Computed values

scission of CCHCHCC* into CHCHC* and C2* on Al-terminated ZrAl3 (110) in the D0₂₃ (ZrAl3-type) structure was studied in rev-vdW-DF2 (remark: not checked against measurements), where its ΔE of reaction with adsorbates at infinite separation equals 0.45 eV.
Within ωB97M-V//r2SCAN+rVV10, the reaction SbH3(g) → SbH2* + H* (dissociative adsorption) at two top atoms that face each other across a trough (bare Si and bare Si) on otherwise H-covered Si(110) (1.25 nm² cell) (remark: not checked against measurements) is found to have an overall reaction energy, from the separated reactants to the product of -3.09 eV.
Within optB88-vdW//rev-vdW-DF2, the decomposition of *CCHC to *CHC and *C on O-modified Rh(211) (O adatom coverage 19.7 nm⁻²) (A = 1.07 nm²) (remark: not checked against measurements; the surface itself rearranges; the layer rearranges into a higher form than its reference, and a lower one may exist; an adsorbed state may be short-lived; may include a further rebuilding of the surface) is found to have a ΔE of reaction with adsorbates at infinite separation of 0.61 eV.
the reaction of adsorbed cyclo[CCH2CH2CCHCH2CHCH] with adsorbed O to adsorbed cyclo[CCCH2CH2CCHCH2CH] and OH on Ir(100) was studied in rev-vdW-DF2 (remark: not checked against measurements), where its ΔE of reaction with adsorbates at infinite separation equals -0.50 eV.
The ligand transfer O* + BBr3 → O-BBr2* + Br*, which hands Br to a top Mg atom (originally bonded to 5 O) on clean MgO(100) (cell area 1.41 nm²) was studied in r2SCAN+rVV10 (remark: not checked against measurements; the ligand ends on another atom), where its reaction energy ΔE_r from the isolated reactants to the product equals -1.70 eV.
Within PBE0-D3(BJ) on r2SCAN+rVV10 geometries, the reaction Si-C + HCl → Si-Cl + H-C of one molecule with one Si-C bond in a-SiCN:H (21 at.% H, Si46N32C26H28) (for a single site chosen for its low-energy transition state, bond length 1.94 Å, the Si under attack bound to 2 N and 2 C and the departing C to 4 Si, Si–C–Si angles to the bond 85°, 91° and 134°) (remark: the same calculation in r2SCAN+rVV10 missed its lab check on reaction energies; the glass is a bond-switching model; this glass's gap and easiest reactions may be those of defects) is found to have an energy of reaction from the separated gas molecule and glass, negative when energetically favored of -0.14 eV.
CH2OH(ads) → HCHO(ads) + H(ads) on RuAl(110) with mixed Al/Ru termination was studied in r2SCAN+rVV10//rev-vdW-DF2 (remark: not checked against measurements; the slab's lower magnetic state isn't used), where its ΔE of reaction with adsorbates at infinite separation equals -1.06 eV.
the reaction HCO* → CO* + H* on Si-terminated Mo5Si3(110) was studied in rev-vdW-DF2 (remark: not checked against measurements), where its ΔE of reaction with adsorbates at infinite separation equals -0.64 eV.
Within HSE06-D3(BJ)//r2SCAN+rVV10, the ligand transfer F* + SOCl2 → Cl* + SOFCl, which hands Cl to a top Ga atom (originally bonded to 5 F) on GaF3(01-12) at its fivefold site (2.01 nm² cell) (remark: not checked against measurements; the ligand ends on another atom) is found to have a reaction energy from the strongest-bound state located to the separated products of 1.19 eV.
Within optB88-vdW//rev-vdW-DF2, the dissociation of adsorbed HCOOH into adsorbed COOH and H on Mo(321) with 2.4 preadsorbed Cp ligands per nm² (A = 1.67 nm²) (remark: not checked against measurements; the layer has a lower arrangement that the search missed) is found to have a ΔE of reaction with adsorbates at infinite separation of -0.21 eV.
Within RPBE//rev-vdW-DF2, the Si3H8* → SiH3SiH2SiH2* + H* step on Si-terminated Mo3Si(110) at a CO precoverage of 3.0 nm⁻² (A = 1.35 nm²) (remark: not checked against measurements; it may split as it lands) is found to have a ΔE of reaction with adsorbates at infinite separation of 0.00 eV.
Within rev-vdW-DF2 on r2SCAN+rVV10 geometries, the reaction Si-O + HBr → Si-Br + H-O of one molecule with one Si-O bond in amorphous SiOC (9 at.% C, no H, modeled as Si42C10O64) (scission of a representative 1.63 Å bond, with 4 O around the attacked silicon and 2 Si subtending 134° at the leaving oxygen) (remark: the same calculation in r2SCAN+rVV10 missed its lab check on reaction energies; the glass is a bond-switching model; the attacked bond doesn't fully break) is found to have an energy of reaction from the separated gas molecule and glass, negative when energetically favored of 1.31 eV.
the splitting of surface-bound N(CH3)2 into surface-bound CH3NCH2 and H on the Co/Si-terminated (100) face of CoSi already carrying 12.8 adsorbed silicon atoms per square nanometer (A = 1.17 nm²) was studied in RPBE//rev-vdW-DF2 (remark: not checked against measurements; the surface itself rearranges), where its ΔE of reaction with adsorbates at infinite separation equals 0.12 eV.
The reaction Ga-O + CH3OH → Ga-OCH3 + H-O of one molecule with one Ga-O bond in InGaZnO4 (amorphous) (at one 1.91 Å bond between the attacked Ga (bonded to 5 O) and the leaving O (bonded to 2 Ga and 1 In, at 104° and 105° to the bond), selected for its low transition state) was studied in r2SCAN on r2SCAN+rVV10 geometries (remark: the same calculation in r2SCAN+rVV10 missed its lab check on reaction energies; a learned potential made the glass; other bonds change too; the search is unsure in glasses with a metal), where its energy of reaction from the separated gas molecule and glass, negative when energetically favored equals 1.02 eV.
Within PBE0-D3(BJ) on r2SCAN+rVV10 geometries, the reaction Si-Si + NH3 → Si-NH2 + H-Si of one molecule with one Si-Si bond in silicon-rich amorphous SiN:H network in which H makes up 13% of the atoms (Si52N56H16 cell) (one 2.43 Å site chosen for a low transition-state energy, attacked Si having 3 N and 1 Si nearest neighbours, leaving Si having 1 H, 2 N and 1 Si, at angles of 106°, 110° and 117° to the bond) (remark: the same calculation in r2SCAN+rVV10 missed its lab check on reaction energies; the glass is a bond-switching model; other bonds change too) is found to have an energy of reaction from the separated gas molecule and glass, negative when energetically favored of -0.60 eV.
Within r2SCAN+rVV10//rev-vdW-DF2, the decomposition of surface-bound CH3CHCH2 to surface-bound CH2CHCH2 and H on Si-terminated IrSi(011) (b < a < c) bearing an Si precoverage of 15.3 per nm² (A = 1.57 nm²) (remark: not checked against measurements; the surface itself rearranges; an adsorbed state may be short-lived; the layer is metastable) is found to have a ΔE of reaction with adsorbates at infinite separation of -0.15 eV.
Within r2SCAN on r2SCAN+rVV10 geometries, the reaction As-Se + HCl → As-Cl + H-Se of one molecule with one As-Se bond in As2Se3 (amorphous) (at one 2.4 Å bond picked as typical, with the attacked As bonded to 3 Se, and the leaving Se to 1 Se and 1 As at an angle of 97° to the bond) (remark: the same calculation in r2SCAN+rVV10 missed its lab check on reaction energies; a learned potential made the glass; includes a lasting rearrangement of the glass) is found to have an energy of reaction from the separated gas molecule and glass, negative when energetically favored of 0.58 eV.
Within r2SCAN+rVV10, the reaction Cl* + H* → HCl(g) (recombinative desorption) at two bonded surface atoms (In-Cl and N-H) on otherwise clean InN(10-10) (1.61 nm² cell) (remark: not checked against measurements) is found to have an energy of reaction to the separated products of 3.28 eV, a reaction energy ΔE before by-product desorption, products adsorbed of 2.79 eV and an energy needed to release the adsorbed product into the gas phase of 0.49 eV.
CH3CH2CH3(ads) → CH3CH2CH2(ads) + H(ads) on CoSi2(110) with mixed Co/Si termination was studied in rev-vdW-DF2 (remark: not checked against measurements), where its ΔE of reaction with adsorbates at infinite separation equals 0.08 eV.
the reaction Ni(tmeda)Cl2* → NiCl2* + tmeda* on Al-terminated Ni2Al3(10-11) (tmeda: tetramethylethylenediamine) was studied in RPBE//rev-vdW-DF2 (remark: this method puts whole depositions too far uphill; may be bound too weakly, as this method favours another spin), where its ΔE of reaction with adsorbates at infinite separation equals -0.37 eV.
Within optB88-vdW//rev-vdW-DF2, CH2NH2* → CH2* + NH2* on the Al/Cu-terminated η2-CuAl(001) surface, indexed with b < c < a (remark: not checked against measurements) is found to have a ΔE of reaction with adsorbates at infinite separation of -0.53 eV.
Within HSE06-D3(BJ)//r2SCAN+rVV10, the etch step (*N)2(*NH)Si(OH) + H2O(g) + H2O(g) → (*N)2Si(OH)2···*NH2 + H2O(g) (H2O adding across the Si-N back bond (to *NH), with a second H2O as the proton's relay) on a-Si3N4 surface at coverages of 4.3 nm⁻² for NH2 and 4.3 nm⁻² for NH (the Si of the starting SiON₃ unit, with bonds of 1.64 Å to O and 1.71, 1.79, 1.86 Å to N, 1.16 nm² cell) (remark: not checked against measurements; its edge-sharing tetrahedra may be unusually reactive; one patch of a glass that a learned potential made; one site of one small amorphous model; other bonds change too; the surface is metastable, as it has a lower form) is found to have a ΔE (separated reactants → separated products) of -2.36 eV, an energy of the adsorbed products relative to the separated reactants of -3.03 eV and an energy required to desorb the volatile reaction product of 0.67 eV.
the reaction CH3CHO* → CH3CO* + H* on Pt(111) was studied in rev-vdW-DF2 (remark: not checked against measurements), where its ΔE of reaction with adsorbates at infinite separation equals -0.87 eV.
the reaction AlCpI* → AlI* + (Cp)* on Al/Cu-terminated θ-CuAl2(101) was studied in rev-vdW-DF2 (remark: this method puts whole depositions too far uphill), where its ΔE of reaction with adsorbates at infinite separation equals -0.01 eV.